Q: What does DFT (PBE) give for trigonal InGaAlAs3 in P3m1, #156?
A: The crystal density is 4.717 g/cm³, the average nearest-neighbour interatomic distance is 2.512 Å, the unit-cell edge length a is 4.166 Å, the unit-cell edge length c is 10.22 Å and the mean distance between the arsenic site and the 4 closest atoms is 2.554 Å.

Q: What does AM05 give for In4NPAs2 in P1 (P1 order with 58% unlike pairs)?
A: The ΔEf is -0.08 eV/atom.